Computed values

Task: estimate the LAK with a full core hole on r2SCAN geometries result for an O atom (neighbours Ga at 1.86 Å (which has 4 O), In at 2.11 Å (5 O), In at 2.29 Å (6 O), In at 2.39 Å (7 O)) in amorphous In-Ga mixed oxide with a molar In-to-Ga ratio of 2:1 (sample 8, generated by quenching, no defect introduced, smeared by 1 eV, energy axis anchored to the peak position measured for ZnO) (remark: such values missed their lab check; a learned potential made the glass).
Answer: onset of the O K-edge absorption (where the cross-section reaches 0.25 Mb) 531.78 eV, centroid of the O K-edge absorption (over 528 to 548 eV) 538.86 eV, peak energy of the O K-edge absorption (1st of 4 peaks) 533.6 eV, peak energy of the O K-edge absorption (2nd of 4 peaks) 536.4 eV, peak energy of the O K-edge absorption (3rd of 4 peaks) 539.9 eV and peak energy of the O K-edge absorption (4th of 4 peaks) 546.2 eV

Task: estimate the harmonic transition-state theory on optB88-vdW//rev-vdW-DF2 result for Si3H8* → SiH3SiH2SiH2* + H* on Ni/Si-terminated NiSi(111) with 1.9 Me-amd per nm² (1.54 nm² cell, Me-amd: N,N'-dimethylacetamidinate) (remark: the same calculation in rev-vdW-DF2 missed its lab check on clean surfaces' barriers; the layer rearranges into a higher form than its reference, and a lower one may exist; the search may have missed a lower arrangement of the layer; the saddle is mainly another motion than the bond's breaking; may be too fast, as any rise to the separated fragments isn't counted; a reactant or product has no intact minimum).
Answer: log10 of the reaction probability per collision from the gas (300 °C, if the layer doesn't block it) -2.6